r²SCAN predicts that O at a vacancy trap on the V sublattice of VC (Fm3̄m) (O with 5 V in its first shell, host C relaxed away from lattice positions, V vacancy formation included, H₂O dissociating into dissolved O and free H₂, elemental V reference) (remark: not checked against measurements; run without spin, though r2SCAN would give the crystal moments) has a dissolution energy neglecting zero-point vibrations of 3.55 eV and a dissolution energy including zero-point vibrational energy of 3.31 eV.
PBEsol on r2SCAN geometries predicts that an excess Y atom in non-crystalline Ni₅₀Zr₅₀ (seeded in the largest open-volume sites and relaxed, site-averaged) (remark: not checked against measurements; a learned potential made the glass) has a solution energy referenced to bulk Y of 0.70 eV and an E_sol at the saddle point of the easiest hop, referenced to bulk Y of 2.08 eV.
r²SCAN gives an excess Sn atom in non-crystalline HfO₂ (in charge state +4, EF = (E_VBM + E_CBM)/2, averaged over the most favourable site per cell) (remark: not checked against measurements; a learned potential made the glass) a solution energy referenced to bulk Sn of 2.04 eV and an E_sol vs. isolated Sn atom of -1.08 eV.
optB86b-vdW on r2SCAN geometries gives an In-on-O substitution (InO) in IrO₂ (P4₂/mnm) (remark: not checked against measurements) a heat of solution of indium (references: bulk In, O₂) of 6.19 eV.
PBEsol on r2SCAN geometries gives a Co-on-Nb substitution (CoNb) in Al₃Nb (I4/mmm) (rich limits from the elemental reference phases or the onset of spontaneous vacancy formation, neglecting secondary compound phases) (remark: not checked against measurements) a dissolution energy of Co from bulk Co (Nb-rich) of 1.55 eV and a dissolution energy of Co from bulk Co (Al-rich) of -0.14 eV.
r²SCAN gives a W-on-vanadium substitution (W_V) in AlV₂C (P6₃/mmc) (remark: not checked against measurements) a solution energy of W relative to bulk W and bulk V of 0.93 eV.
r2SCAN+rVV10 on rescaled r2SCAN geometries gives O trapped at a vacancy of V in V2N (P-31m) (O next to 5 V and 2 N, including the vacancy's formation, O taken from O2 gas, removed V referred to the pure element) (remark: not checked against measurements) a dissolution energy neglecting zero-point vibrations of -0.71 eV and an energy of solution corrected for zero-point vibrations using r2SCAN frequencies of -0.66 eV.
r2SCAN+rVV10 on rescaled r2SCAN geometries predicts that S in an interstitial position (Sᵢ) in TaN (P6̄2m) (minimum-energy configuration, S uptake from S₂ gas) (remark: not checked against measurements; the small cell strains the interstitial, raising its energy) has a dissolution energy neglecting zero-point vibrations of 3.69 eV and an energy of solution corrected for zero-point vibrations using r2SCAN frequencies of 3.76 eV.
RPBE on r2SCAN geometries gives a Si-on-N substitution (SiN) in TaTiN₂ (I4₁/amd) (ordered alloy) (remark: not checked against measurements) a heat of solution of silicon (references: bulk Si, N₂) of 5.23 eV.
RPBE gives B in an interstitial position (Bᵢ) in Ni (Fm3̄m) (FM, most stable site (B with 6 nearest-neighbour Ni), referenced to α-rhombohedral B) (remark: this method missed its lab check on heats of solution) a dissolution energy neglecting zero-point vibrations of 0.13 eV.
RPBE on r2SCAN geometries predicts that a Ru-on-Mo substitution (RuMo) in Mo₃Si (Pm3̄n) (rich limits from the elemental reference phases or the onset of spontaneous vacancy formation, neglecting secondary compound phases) (remark: not checked against measurements) has a dissolution energy of Ru from bulk Ru (Mo-rich) of 0.50 eV and a dissolution energy of Ru from bulk Ru (Si-rich) of 0.09 eV.
PBE0-D3(BJ) on r2SCAN+rVV10 geometries gives one He atom in a-Sc₂O₃ (most favorable site in one cell, center to nearest glass atom 2.19 Å before insertion, shortest contact after insertion 2.31 Å for He–O) (remark: not checked against measurements; a learned potential made the glass) a solution energy E_sol (gas-phase reference, negative = bound) of 0.61 eV.